gallium(III) arsenide, defect pair of Mg incorporated on the Ga sublattice and a H interstitial defect (Mg(Ga)–H(i)), charge -1, spin 1/2, about Cs symmetry, nucleus: As with 3 Ga at 2.41 to 2.42 Å, 1 H at 2.55 Å and 1 Mg at 2.55 Å, 2.55 Å from the atom with the most spin by HSE06 (remark: this charge is never the stable one; not fully relaxed) => quadrupole coupling eQVzz/h of ⁷⁵As -99.9 MHz, field-gradient asymmetry η 0.01, net spin on the atom (in its Voronoi cell) 0.015 electrons, net s spin on the atom (in its PAW sphere) 0.006 electrons, net d spin on the atom (in its PAW sphere) 0.003 electrons